Relaxed structures from a DFT study of interstitial V at the 90° Shockley partial in Si (Fd-3m)

They can include metastable forms and reference structures, such as a clean host or a free molecule. Learned potentials proposed many of the starting structures, and made any amorphous part.

The defect in the dipole's cell (Si576V, charge +3, net moment 2.2 μB), relaxed in r2SCAN:
577
Lattice="18.8602 -18.9094 0.0129 21.0645 18.9094 -0.0214 0 0 15.3992" pbc="T T T"
Si 19.638 -16.144 0.02
Si 21.829 -15.345 0.021
Si 15.067 -12.99 0.016
Si 21.732 -12.987 0.014
Si 17.289 -12.199 0.018
Si 23.919 -12.161 0.012
Si 10.548 -9.861 0.019
Si 17.257 -9.832 0.013
Si 23.89 -9.819 0.008
Si 19.482 -9.05 0.011
Si 19.514 -6.688 0.011
Si 8.261 -5.882 0.012
Si 15.067 -5.895 0.006
Si 21.741 -5.899 0.007
Si 28.32 -5.939 0.019
Si 28.36 -3.6 0.027
Si 8.186 -3.509 0
Si 15.165 -3.529 0.005
Si 21.847 -3.539 0.008
Si 3.686 -2.754 0.022
Si 17.438 -2.756 0.004
Si 24.08 -2.747 -0.001
Si 17.737 -0.406 0.013
Si 1.086 0.402 0.032
Si 19.974 0.399 -0.006
Si 20.26 2.749 0.006
Si 34.012 2.717 0.017
Si 7.335 2.789 0.002
Si 13.743 2.891 0.016
Si 29.325 3.441 0.049
Si 22.508 3.545 0.006
Si 15.953 3.599 0.007
Si 36.226 3.554 0.007
Si 29.36 5.837 0.024
Si 16.019 5.935 0.009
Si 22.62 5.904 0.005
Si 31.607 6.648 0.001
Si 18.229 6.704 0.004
Si 24.863 6.681 0.008
Si 11.614 9.044 -0.012
Si 24.896 9.048 0.006
Si 18.257 9.052 0.006
Si 13.849 9.715 0.023
Si 20.464 9.845 0
Si 27.13 9.831 0.017
Si 13.838 12.028 0.042
Si 20.432 12.201 -0.002
Si 27.106 12.206 0.004
Si 16.056 12.921 -0.002
Si 22.64 12.996 -0.002
Si 22.542 15.356 -0.004
Si 18.212 16.177 -0.01
V 32.675 -4.457 0.072
Si 30.56 -2.812 0.149
Si 3.35 -0.395 0.083
Si 7.629 0.427 0.074
Si 13.347 0.61 0.263
Si 31.139 -0.583 0.682
Si 11.133 0.614 1.255
Si 33.339 -0.587 1.671
Si 11.718 -3.425 1.807
Si 10.575 2.864 1.761
Si 16.323 -16.135 1.946
Si 18.527 -15.339 1.946
Si 18.418 -12.981 1.94
Si 25.019 -12.957 1.923
Si 13.894 -12.25 1.94
Si 20.627 -12.195 1.937
Si 13.89 -9.858 1.931
Si 20.592 -9.837 1.933
Si 27.179 -9.819 1.906
Si 16.129 -9.06 1.94
Si 29.402 -9.099 1.93
Si 9.431 -9.039 1.945
Si 22.8 -9.04 1.934
Si 29.387 -6.777 1.921
Si 16.163 -6.683 1.942
Si 22.827 -6.689 1.932
Si 9.435 -6.635 1.933
Si 18.409 -5.905 1.937
Si 25.042 -5.906 1.925
Si 11.686 -5.823 1.871
Si 25.132 -3.554 1.924
Si 18.515 -3.54 1.94
Si 14.055 -2.702 1.909
Si 20.765 -2.749 1.929
Si 21.043 -0.396 1.913
Si 27.604 -0.418 1.883
Si 23.313 0.395 1.863
Si 37.718 0.415 1.925
Si 23.619 2.744 1.919
Si 4.073 2.764 1.936
Si 16.967 2.753 1.937
Si 32.73 3.393 1.934
Si 19.192 3.544 1.933
Si 25.911 3.496 1.917
Si 6.227 3.609 1.906
Si 12.71 3.723 1.921
Si 32.718 5.809 1.923
Si 19.301 5.9 1.931
Si 25.988 5.873 1.923
Si 12.731 6.03 1.933
Si 14.95 6.72 1.937
Si 21.524 6.696 1.929
Si 8.34 6.766 1.863
Si 28.267 9.033 1.94
Si 21.561 9.056 1.93
Si 17.163 9.837 1.931
Si 23.785 9.846 1.928
Si 23.761 12.212 1.927
Si 19.323 12.984 1.924
Si 25.983 13.01 1.929
Si 19.232 15.334 1.941
Si 21.415 16.15 1.923
Si 21.087 18.509 1.929
Si 31.584 -6.013 2.029
Si 4.836 -3.533 1.952
Si 33.777 -2.868 1.951
Si 27.348 -2.774 1.953
Si 7.06 -2.706 1.958
Si 14.527 -0.374 2.01
Si 4.48 0.417 2.003
Si 16.745 0.399 1.961
Si 30.381 2.66 2.033
Si 28.249 6.634 1.963
Si 14.968 9.049 1.969
Si 17.129 12.182 1.951
Si 31.543 -3.641 2.144
Si 6.791 -0.34 2.109
Si 29.795 0.358 2.331
Si 11.232 -0.343 3.462
Si 34.26 0.345 3.694
Si 9.467 3.68 3.696
Si 26.085 -9.07 3.839
Si 12.774 -9.029 3.848
Si 26.089 -6.743 3.845
Si 12.79 -6.63 3.826
Si 24.071 -2.754 3.846
Si 10.659 -2.65 3.755
Si 24.289 -0.4 3.823
Si 36.57 -0.408 3.79
Si 26.505 0.378 3.775
Si 33.984 2.713 3.83
Si 13.683 2.779 3.828
Si 22.522 3.542 3.845
Si 36.209 3.539 3.84
Si 22.631 5.906 3.849
Si 9.445 6.005 3.765
Si 24.876 6.686 3.846
Si 24.913 9.062 3.848
Si 27.149 12.254 3.849
Si 22.627 12.987 3.849
Si 22.526 15.344 3.849
Si 18.108 16.155 3.844
Si 19.645 -16.14 3.872
Si 21.833 -15.339 3.872
Si 15.06 -13.004 3.86
Si 21.729 -12.987 3.863
Si 17.285 -12.21 3.863
Si 23.923 -12.193 3.857
Si 10.546 -9.867 3.865
Si 17.258 -9.844 3.86
Si 23.884 -9.849 3.855
Si 19.483 -9.058 3.858
Si 19.516 -6.697 3.857
Si 28.307 -6.041 3.853
Si 15.051 -5.869 3.864
Si 21.74 -5.902 3.855
Si 8.324 -5.803 3.866
Si 28.315 -3.735 3.853
Si 34.822 -3.625 3.904
Si 15.125 -3.492 3.87
Si 21.845 -3.546 3.85
Si 8.311 -3.388 3.856
Si 3.663 -2.763 3.868
Si 17.417 -2.742 3.866
Si 3.337 -0.403 3.873
Si 17.721 -0.392 3.923
Si 1.106 0.41 3.852
Si 13.428 0.422 3.902
Si 19.992 0.397 3.872
Si 20.273 2.749 3.855
Si 26.983 2.705 3.877
Si 7.292 2.893 3.858
Si 15.9 3.547 3.858
Si 29.354 5.829 3.918
Si 15.996 5.899 3.864
Si 31.606 6.638 3.857
Si 18.21 6.683 3.853
Si 11.639 6.767 3.852
Si 18.245 9.035 3.857
Si 11.632 9.087 3.861
Si 13.848 9.815 3.879
Si 20.452 9.835 3.854
Si 27.152 9.862 3.857
Si 13.856 12.141 3.914
Si 20.42 12.192 3.854
Si 16.031 12.949 3.877
Si 29.319 3.43 3.983
Si 30.431 -2.839 4.074
Si 7.701 0.603 4.124
Si 29.895 -0.58 4.545
Si 9.905 0.605 5.124
Si 27.681 -0.606 5.525
Si 10.443 2.849 5.628
Si 11.709 -3.434 5.74
Si 33.413 -0.422 5.723
Si 37.7 0.403 5.711
Si 8.353 6.746 5.714
Si 21.103 18.515 5.746
Si 16.297 -16.148 5.79
Si 18.507 -15.352 5.794
Si 18.408 -12.992 5.791
Si 25.017 -12.944 5.796
Si 13.938 -12.202 5.786
Si 20.618 -12.205 5.789
Si 13.912 -9.826 5.772
Si 20.582 -9.848 5.786
Si 27.187 -9.831 5.759
Si 22.79 -9.058 5.779
Si 29.393 -9.069 5.794
Si 9.429 -9.046 5.792
Si 16.147 -9.045 5.782
Si 16.177 -6.678 5.779
Si 22.813 -6.711 5.779
Si 29.394 -6.748 5.8
Si 9.434 -6.645 5.788
Si 31.596 -6.004 5.842
Si 18.421 -5.904 5.781
Si 25.025 -5.942 5.772
Si 11.68 -5.831 5.765
Si 25.085 -3.607 5.774
Si 4.82 -3.549 5.785
Si 18.529 -3.544 5.779
Si 27.294 -2.891 5.765
Si 33.705 -2.783 5.796
Si 7.03 -2.707 5.773
Si 14.016 -2.696 5.819
Si 20.778 -2.749 5.777
Si 21.062 -0.398 5.79
Si 4.318 0.41 5.825
Si 16.585 0.405 5.846
Si 23.299 0.407 5.771
Si 16.954 2.748 5.786
Si 4.076 2.775 5.785
Si 23.599 2.757 5.781
Si 19.188 3.537 5.776
Si 25.871 3.532 5.781
Si 32.858 3.514 5.79
Si 6.235 3.63 5.801
Si 12.656 3.58 5.754
Si 12.701 5.925 5.763
Si 19.298 5.897 5.779
Si 25.973 5.898 5.781
Si 32.782 5.888 5.777
Si 14.912 6.693 5.782
Si 21.525 6.687 5.775
Si 28.227 6.669 5.812
Si 14.938 9.035 5.799
Si 21.56 9.049 5.777
Si 28.259 9.054 5.789
Si 17.147 9.81 5.779
Si 23.784 9.835 5.775
Si 17.132 12.152 5.786
Si 23.755 12.201 5.772
Si 19.313 12.989 5.775
Si 25.976 12.995 5.773
Si 19.216 15.346 5.77
Si 21.406 16.151 5.769
Si 31.589 -3.684 5.904
Si 6.526 -0.373 5.885
Si 14.264 -0.335 5.947
Si 30.633 2.693 5.892
Si 31.233 0.387 6.186
Si 9.812 -0.375 7.31
Si 26.767 0.341 7.54
Si 10.409 -2.681 7.597
Si 24.447 -0.406 7.639
Si 34.52 0.379 7.609
Si 9.463 3.673 7.587
Si 9.436 5.995 7.641
Si 19.637 -16.145 7.72
Si 21.828 -15.346 7.721
Si 15.068 -12.989 7.716
Si 21.732 -12.987 7.714
Si 17.289 -12.198 7.717
Si 23.919 -12.161 7.711
Si 10.548 -9.862 7.719
Si 17.258 -9.832 7.713
Si 23.892 -9.818 7.707
Si 12.783 -9.05 7.699
Si 19.483 -9.049 7.711
Si 26.1 -9.039 7.683
Si 12.812 -6.665 7.676
Si 19.516 -6.687 7.711
Si 26.122 -6.699 7.697
Si 8.261 -5.882 7.712
Si 15.067 -5.895 7.706
Si 21.745 -5.899 7.706
Si 28.334 -5.931 7.718
Si 28.379 -3.587 7.725
Si 34.815 -3.634 7.691
Si 8.186 -3.509 7.7
Si 15.166 -3.529 7.705
Si 21.849 -3.539 7.706
Si 3.681 -2.755 7.722
Si 17.439 -2.756 7.704
Si 24.083 -2.748 7.696
Si 17.737 -0.406 7.713
Si 36.726 -0.406 7.666
Si 1.083 0.401 7.732
Si 19.974 0.399 7.694
Si 20.26 2.75 7.706
Si 27.022 2.701 7.667
Si 34.014 2.713 7.718
Si 7.336 2.79 7.702
Si 13.743 2.893 7.716
Si 29.328 3.441 7.748
Si 22.508 3.545 7.705
Si 15.951 3.605 7.706
Si 36.224 3.555 7.707
Si 29.361 5.837 7.723
Si 16.015 5.942 7.708
Si 22.62 5.904 7.705
Si 31.608 6.646 7.702
Si 11.642 6.735 7.681
Si 18.227 6.707 7.704
Si 24.863 6.68 7.708
Si 24.896 9.048 7.705
Si 11.64 9.057 7.688
Si 18.253 9.053 7.706
Si 13.845 9.82 7.722
Si 20.459 9.848 7.7
Si 27.13 9.83 7.717
Si 20.429 12.205 7.698
Si 27.105 12.206 7.704
Si 16.022 12.941 7.691
Si 22.636 12.997 7.698
Si 22.535 15.357 7.696
Si 18.109 16.14 7.692
Si 30.587 -2.841 7.846
Si 3.347 -0.395 7.783
Si 7.629 0.428 7.773
Si 13.831 12.152 7.752
Si 13.347 0.611 7.963
Si 31.135 -0.602 8.367
Si 11.133 0.614 8.954
Si 33.338 -0.599 9.366
Si 11.719 -3.425 9.506
Si 10.575 2.865 9.459
Si 16.321 -16.14 9.644
Si 18.524 -15.34 9.646
Si 18.418 -12.983 9.639
Si 25.018 -12.959 9.622
Si 13.894 -12.251 9.639
Si 20.626 -12.195 9.637
Si 13.89 -9.858 9.631
Si 20.592 -9.837 9.633
Si 27.179 -9.823 9.604
Si 16.129 -9.06 9.639
Si 29.398 -9.102 9.62
Si 9.431 -9.039 9.645
Si 22.8 -9.041 9.633
Si 29.395 -6.783 9.625
Si 16.164 -6.683 9.641
Si 22.83 -6.689 9.631
Si 9.435 -6.635 9.632
Si 18.41 -5.905 9.636
Si 25.046 -5.907 9.622
Si 11.686 -5.823 9.57
Si 25.13 -3.555 9.624
Si 4.836 -3.533 9.649
Si 18.516 -3.541 9.64
Si 33.749 -2.888 9.631
Si 27.343 -2.777 9.644
Si 14.055 -2.701 9.608
Si 20.767 -2.749 9.628
Si 21.043 -0.397 9.613
Si 27.605 -0.421 9.583
Si 23.313 0.394 9.562
Si 37.71 0.41 9.617
Si 23.62 2.744 9.618
Si 4.072 2.762 9.635
Si 16.967 2.755 9.634
Si 32.732 3.389 9.634
Si 19.192 3.545 9.633
Si 25.911 3.495 9.615
Si 6.226 3.607 9.605
Si 12.71 3.726 9.62
Si 32.719 5.805 9.624
Si 19.299 5.902 9.63
Si 25.989 5.872 9.622
Si 12.732 6.033 9.629
Si 14.947 6.735 9.634
Si 21.523 6.696 9.629
Si 8.338 6.764 9.561
Si 28.268 9.033 9.64
Si 14.955 9.064 9.642
Si 21.56 9.057 9.627
Si 17.155 9.842 9.629
Si 23.784 9.847 9.628
Si 17.128 12.185 9.619
Si 23.759 12.212 9.625
Si 19.316 12.99 9.623
Si 25.982 13.01 9.629
Si 19.21 15.341 9.617
Si 21.397 16.148 9.62
Si 21.081 18.507 9.628
Si 31.585 -6.018 9.711
Si 7.06 -2.706 9.657
Si 14.528 -0.374 9.709
Si 4.48 0.416 9.701
Si 16.745 0.4 9.66
Si 30.383 2.659 9.731
Si 28.249 6.634 9.662
Si 31.584 -3.696 9.757
Si 6.791 -0.34 9.807
Si 29.8 0.356 10.016
Si 11.232 -0.343 11.162
Si 34.251 0.333 11.385
Si 9.467 3.68 11.394
Si 26.083 -9.071 11.535
Si 12.774 -9.029 11.548
Si 26.085 -6.744 11.548
Si 12.79 -6.63 11.525
Si 28.303 -6.044 11.543
Si 24.07 -2.754 11.546
Si 10.659 -2.649 11.454
Si 24.288 -0.4 11.522
Si 36.565 -0.41 11.487
Si 1.106 0.41 11.547
Si 26.503 0.378 11.472
Si 33.981 2.704 11.535
Si 13.683 2.779 11.526
Si 22.522 3.541 11.544
Si 36.206 3.535 11.537
Si 22.631 5.906 11.548
Si 9.444 6.004 11.463
Si 24.876 6.686 11.545
Si 11.639 6.766 11.549
Si 18.243 9.038 11.549
Si 24.913 9.062 11.547
Si 20.419 12.192 11.546
Si 27.149 12.254 11.548
Si 16.028 12.951 11.55
Si 22.627 12.987 11.549
Si 22.527 15.344 11.538
Si 18.104 16.154 11.539
Si 19.644 -16.14 11.57
Si 21.833 -15.34 11.571
Si 15.059 -13.006 11.559
Si 21.728 -12.988 11.562
Si 17.283 -12.211 11.562
Si 23.922 -12.194 11.556
Si 10.546 -9.867 11.565
Si 17.257 -9.845 11.559
Si 23.882 -9.85 11.554
Si 19.482 -9.059 11.557
Si 19.516 -6.697 11.556
Si 15.051 -5.869 11.564
Si 21.74 -5.903 11.553
Si 8.324 -5.803 11.566
Si 28.3 -3.738 11.554
Si 34.817 -3.623 11.58
Si 15.125 -3.492 11.57
Si 21.845 -3.547 11.551
Si 8.311 -3.388 11.555
Si 3.663 -2.763 11.565
Si 30.418 -2.826 11.633
Si 17.418 -2.742 11.565
Si 3.336 -0.403 11.572
Si 17.721 -0.392 11.621
Si 13.428 0.422 11.601
Si 19.992 0.397 11.571
Si 20.273 2.749 11.554
Si 26.982 2.705 11.577
Si 7.292 2.892 11.557
Si 15.9 3.547 11.555
Si 29.354 5.828 11.617
Si 15.996 5.899 11.553
Si 31.606 6.638 11.556
Si 18.209 6.685 11.554
Si 11.632 9.086 11.551
Si 13.848 9.811 11.572
Si 20.451 9.836 11.552
Si 27.151 9.862 11.557
Si 13.854 12.137 11.593
Si 29.317 3.429 11.679
Si 7.701 0.602 11.823
Si 29.89 -0.589 12.231
Si 9.905 0.604 12.823
Si 27.679 -0.604 13.223
Si 10.443 2.848 13.327
Si 11.709 -3.434 13.439
Si 33.4 -0.424 13.425
Si 37.704 0.407 13.399
Si 8.353 6.745 13.412
Si 19.239 15.34 13.442
Si 21.107 18.517 13.444
Si 16.298 -16.144 13.487
Si 18.509 -15.351 13.493
Si 18.408 -12.991 13.49
Si 25.017 -12.943 13.495
Si 13.937 -12.204 13.484
Si 20.618 -12.205 13.488
Si 13.911 -9.827 13.471
Si 20.581 -9.848 13.486
Si 27.184 -9.83 13.457
Si 22.789 -9.059 13.478
Si 29.394 -9.073 13.484
Si 9.429 -9.045 13.491
Si 16.146 -9.046 13.482
Si 16.176 -6.678 13.478
Si 22.809 -6.711 13.48
Si 29.375 -6.748 13.503
Si 9.434 -6.644 13.487
Si 31.585 -6.019 13.518
Si 18.42 -5.904 13.48
Si 25.019 -5.941 13.47
Si 11.68 -5.831 13.464
Si 25.081 -3.605 13.477
Si 31.5 -3.634 13.5
Si 4.821 -3.549 13.482
Si 18.528 -3.544 13.479
Si 27.29 -2.887 13.462
Si 33.701 -2.788 13.484
Si 7.031 -2.708 13.472
Si 14.016 -2.696 13.518
Si 20.777 -2.749 13.477
Si 21.061 -0.398 13.49
Si 4.319 0.41 13.523
Si 16.586 0.405 13.545
Si 23.298 0.408 13.47
Si 16.955 2.747 13.483
Si 4.076 2.775 13.484
Si 23.599 2.757 13.48
Si 19.188 3.536 13.476
Si 25.87 3.533 13.48
Si 32.854 3.512 13.489
Si 6.236 3.63 13.5
Si 12.656 3.577 13.453
Si 12.7 5.922 13.458
Si 19.299 5.897 13.477
Si 25.973 5.899 13.48
Si 32.78 5.887 13.477
Si 14.916 6.676 13.48
Si 21.525 6.687 13.474
Si 28.227 6.669 13.511
Si 14.951 9.016 13.473
Si 21.561 9.048 13.474
Si 28.259 9.054 13.489
Si 17.152 9.811 13.48
Si 23.785 9.835 13.474
Si 17.128 12.157 13.456
Si 23.756 12.2 13.47
Si 19.318 12.984 13.474
Si 25.977 12.995 13.472
Si 21.423 16.154 13.465
Si 6.526 -0.374 13.584
Si 14.264 -0.335 13.647
Si 30.627 2.692 13.591
Si 31.219 0.38 13.882
Si 9.812 -0.375 15.009
Si 26.766 0.342 15.239
Si 10.409 -2.682 15.297
Si 24.446 -0.405 15.339
Si 34.517 0.378 15.304
Si 9.462 3.67 15.287
Si 9.432 5.992 15.34
Si 12.783 -9.05 15.398
Si 26.099 -9.041 15.383
Si 12.812 -6.665 15.375
Si 26.108 -6.702 15.397
Si 34.937 -3.587 15.39
Si 36.735 -0.379 15.365
Si 27.02 2.702 15.367
Si 11.641 6.721 15.381
